Calculated properties

Q: What does r2SCAN+D3(BJ)-ATM give for GaMoO<sub>4</sub>F (P4/nmm) (P = 8 GPa)?
A: The theoretical E<sub>gap</sub> is 3.5 eV.

Q: What does DFT-HSE06 give for ScAl<sub>2</sub>N<sub>3</sub> (P-6m2) (+1.5% uniaxial strain parallel to [1-100])?
A: The theoretical E<sub>gap</sub> is 3.7 eV.